Simulation summary

Task: estimate the r2SCAN result for tetragonal ordered Mg₀.₅Zn₀.₅O [P4/mmm, No. 123].
Answer: density 5.305 g/cm³, mean distance to the nearest neighbour 2.117 Å, lattice constant a 2.999 Å, lattice constant c 4.235 Å and mean distance from the Zn site to its 4 nearest neighbours 2.119 Å

Task: estimate the r2SCAN result for MgCuZn2 [I4/mmm].
Answer: density 6.321 g/cm³, mean distance to the nearest neighbour 2.702 Å, lattice constant a 3.940 Å, lattice constant c 7.398 Å and mean distance from the Cu site to its 12 nearest neighbours 2.730 Å

Task: estimate the r2SCAN result for tetragonal Ag1 Cu1 Hg1 S4 Sn1 [I-4, No. 82].
Answer: density 5.603 g/cm³, mean distance to the nearest neighbour 2.378 Å, lattice constant a 5.737 Å, lattice constant c 11.15 Å, mean distance from Cu to its 4 nearest neighbours 2.290 Å and mean distance from Ag to its 4 nearest neighbours 2.546 Å

Task: estimate the r2SCAN result for rhombohedral ordered ZnAl₀.₅In₁.₅O₄ [R-3m, No. 166].
Answer: density 6.287 g/cm³, mean distance to the nearest neighbour 2.004 Å, lattice constant a 6.201 Å, lattice constant c 14.99 Å, mean distance from Al to its 6 nearest neighbours 1.978 Å and mean distance from In to its 6 nearest neighbours 2.158 Å

Task: estimate the HSE06 result for LuInAl2O6 [P-3m1].
Answer: density 6.594 g/cm³, mean distance to the nearest neighbour 1.928 Å, lattice constant a 3.310 Å, lattice constant c 11.67 Å and mean distance from the Lu site to its 6 nearest neighbours 2.197 Å

Q: What does r2SCAN give for orthorhombic Ag1 S1 Sb1 Se2 [Cmc2₁, No. 36]?
A: The density is 5.706 g/cm³, the mean distance to the nearest neighbour is 2.515 Å, the lattice constant a is 3.993 Å, the lattice constant b is 14.13 Å, the lattice constant c is 8.658 Å and the mean distance from Se to its nearest neighbour is 2.458 Å.

Q: What does r2SCAN give for rhombohedral ordered In₀.₇₅Al₀.₂₅N [R3m, No. 160]?
A: The density is 6.218 g/cm³, the mean distance to the nearest neighbour is 2.052 Å, the lattice constant a is 3.418 Å, the lattice constant c is 33.84 Å and the mean distance from the N site to its 4 nearest neighbours is 2.103 Å.

Task: estimate the PBEsol result for tetragonal Cs1 K2 Nb1 O4 [I-4, No. 82].
Answer: density 3.321 g/cm³, mean distance to the nearest neighbour 2.186 Å, lattice constant a 5.678 Å, lattice constant c 11.41 Å and mean distance from the Cs site to its 4 nearest neighbours 2.857 Å

Task: estimate the r2SCAN result for tetragonal Rh2 Ru4 Ta1 Ti1 [P4/mmm, No. 123].
Answer: density 12.24 g/cm³, mean distance to the nearest neighbour 2.682 Å, lattice constant a 5.402 Å, lattice constant c 3.900 Å and mean distance from the Ti site to its 12 nearest neighbours 2.708 Å

Q: What does r2SCAN give for hexagonal Al1 Cs1 Si1 [P6₃/mmc, No. 194]?
A: The density is 3.179 g/cm³, the mean distance to the nearest neighbour is 2.965 Å, the lattice constant a is 4.257 Å, the lattice constant c is 12.51 Å and the mean distance from the Cs site to its 12 nearest neighbours is 3.979 Å.

Q: What does PBEsol give for tetragonal Al1 Cu1 [P4/mmm, No. 123]?
A: The density is 5.777 g/cm³, the mean distance to the nearest neighbour is 2.572 Å, the lattice constant a is 3.066 Å, the lattice constant c is 2.769 Å and the mean distance from the Cu site to its 8 nearest neighbours is 2.572 Å.
In experiments on Al1 Cu1 (body-centered orthorhombic), the density is 5.13 g/cm³.

Q: What does r2SCAN give for Rb2MgCdF6 [Fm-3m] (+1.5% biaxial strain in the (001) plane)?
A: The density is 4.550 g/cm³, the mean distance to the nearest neighbour is 2.226 Å, the shortest distance from F to its first shell of neighbours is 1.982 Å, the longest distance from F to its first shell of neighbours is 2.260 Å and the strain normal to the (001) plane is -0.904 %.

Q: What does r2SCAN give for hexagonal Cd1 Cu1 Zr1 [P-6m2, No. 187]?
A: The density is 8.269 g/cm³, the mean distance to the nearest neighbour is 2.746 Å, the lattice constant a is 4.615 Å, the lattice constant c is 2.909 Å and the mean distance from the Cd site to its 11 nearest neighbours is 2.911 Å.

Q: What does r2SCAN give for trigonal Al8 Lu1 Zr3 [P3m1, No. 156]?
A: The density is 5.133 g/cm³, the mean distance to the nearest neighbour is 2.782 Å, the lattice constant a is 5.304 Å, the lattice constant c is 8.822 Å and the mean distance from the Lu site to its 16 nearest neighbours is 3.174 Å.

Q: What does r2SCAN give for tetragonal strontium zinc oxide [P4/mmm, No. 123]?
A: The density is 5.578 g/cm³, the mean distance to the nearest neighbour is 2.170 Å, the lattice constant a is 4.030 Å, the lattice constant c is 3.391 Å and the mean distance from the Zn site to its 4 nearest neighbours is 2.015 Å.

Task: estimate the r2SCAN result for rhombohedral Al4 Ir2 Rh1 [R-3m, No. 166].
Answer: density 9.572 g/cm³, mean distance to the nearest neighbour 2.518 Å, lattice constant a 4.203 Å, lattice constant c 20.25 Å and mean distance from the Ir site to its 11 nearest neighbours 2.662 Å